First-principles data

compound & functional & result \\
\hline
C hop via O–Si⁴⁺–O in a-SiO$_{2}$ (model A, site 100, θ(Si–O–Si) = 144°, 140°, strain ε = +0.2%) & HSE06 & reaction energy ΔE for the diffusion step -0.130 eV; E$_{m}$ 2.47 eV \\
Si hopping along O-Si⁴⁺-O at a Si(001)/SiO2 interface, model A (around 19: Si-O-Si 144° and 155°) at +0.7% strain & PET-MAD (a learned potential, repeats: 2x2x1) & reaction energy ΔE for the diffusion step 0.970 eV \\
S hopping along Si¹⁺-O-Si²⁺ at a Si(001)/SiO2 interface, model A (across 13: Si-O-Si 141°) & HSE06 (CP2K, on relaxed structures) & reaction energy ΔE for the diffusion step 0.350 eV \\